* SrNdCrRuO6 [P21]: r2SCAN (remark: 4f moments left out) net moment 0.00 μB/atom
* KY2NiO4 [C2/m]: r2SCAN+U net moment 0.00 μB/atom
* YB [Cmcm]: r2SCAN volume 18.3 Å³/atom
* Hf5Te12 [C2/m], spin polarization neglected: rev-vdW-DF2 density 7.74 g/cm³, states at Fermi level 0.27 per eV per atom
* Ta2Mo2C3 [R-3m]: r2SCAN computed band gap 0.00 eV
* PO2 [P21/m]: r2SCAN+rVV10 density 2.79 g/cm³, energy above competing phases 79 meV/atom, cohesive energy 5.02 eV/atom; vs observed: PO2 (phase not stated): density 2.5 g/cm³
* MoGe3P5 [P-1]: r2SCAN+rVV10 net moment 0.00 μB/atom
* NdPO4 [P21/c]: r2SCAN electronic permittivity by r2SCAN 3.31
* Ti2CrSn4 [C2/m]: r2SCAN density 6.55 g/cm³, energy above competing phases 114 meV/atom, cohesive energy 3.80 eV/atom, states at Fermi level 0.42 per eV per atom
* NaYFe2C4 [Amm2], double counting: fixed, bands: r2scan, kelvin: 600: r2SCAN+DMFT at 600 K with a fixed double counting, paramagnetic paramagnet's gap by DMFT 0.0 eV, paramagnet's largest lasting local moment along one axis by DMFT 1.10 μB, largest instantaneous local moment along one axis by DMFT 2.01 μB
* Pd6VSe2S6 [R3], (01-12)-oriented surface: r2SCAN (remark: may be polar) surface energy 0.66 J/m2
* Co3Ag3Sb4 [Pm]: r2SCAN+rVV10 density 9.17 g/cm³, energy above competing phases 72 meV/atom, cohesive energy 3.58 eV/atom, states at Fermi level 0.43 per eV per atom
* Ba2Fe3O6(O2) [I-42m]: HSE06 computed least direct gap 3.15 eV, density 3.91 g/cm³, energy above competing phases 4 meV/atom
* Ca2IrO4 [Pbam]: r2SCAN density 6.43 g/cm³, cohesive energy 5.50 eV/atom
* BaYAuSe3 [P21/m]: the RPA on the volume (on r2SCAN's orbitals) volume by the RPA 27.40 Å³ per atom
* Li10MnO6 [Pnma]: r2SCAN+U density 2.45 g/cm³
* CaLaMgTaO6 [P-1]: r2SCAN net moment 0.00 μB/atom
* Ba3YWAs5 [P-1]: HSE06 computed least direct gap 1.13 eV, density 5.62 g/cm³
* GeMoO4 [Cc]: r2SCAN density 6.33 g/cm³, energy above competing phases 20 meV/atom, cohesive energy 5.42 eV/atom, states at Fermi level 0.11 per eV per atom
* LiAlO2 [I-42d]: r2SCANh net moment 0.00 μB/atom
* Cs9MgAs8Cl7 [P-42m]: r2SCAN+rVV10 density 3.38 g/cm³, energy above competing phases 139 meV/atom, cohesive energy 3.06 eV/atom
* (NO2)Cu2F5 [C2/c], (1 0 -1)-oriented surface: r2SCAN+rVV10 (remark: may be polar) surface energy 0.44 J/m2
* Mn3Zn [P4/mmm]: r2SCAN net moment 0.97 μB/atom
* GeAs2Se5 [P1]: r2SCAN+rVV10 energy of formation -0.16 eV/atom
* Mg2Zn2SiN4 [Pca2_1]: r2SCAN density 4.13 g/cm³, energy above competing phases 54 meV/atom, cohesive energy 4.11 eV/atom
* Sc3In3(NO3)2F16 [P-1]: r2SCAN shear modulus 20 GPa, Young's modulus 39 GPa
* TcAu2Tl5 [P321]: r2SCAN volume 26.1 Å³/atom
* Y2NiSiO6 [P21]: HSE06 largest atomic moment 1.67 μB, magnetisation 0.00 T, lead of parallel spins over the best other order -8 meV per magnetic atom
* NiHf2O6 [P4_2/mnm]: r2SCAN+U volume 11.2 Å³/atom
* Mn2CoAl [P4_2/mnm]: r2SCAN shear modulus 81 GPa, Young's modulus 196 GPa
* CaY2O4 [Fd-3m]: HSE06 computed least direct gap 5.92 eV, computed band gap with spin-orbit coupling 5.80 eV
* NiMo2N3 [P6_3/mmc]: r2SCAN volume 9.7 Å³/atom